Simulation summary

[DFT-PBEsol] CoSi2 (Fm-3m), fluorite-type structure, in tension along [211], other stresses relaxed (remark: not checked against measurements; in r2SCAN an instability sets in before the peak): engineering tensile strain at the peak stress = 25 %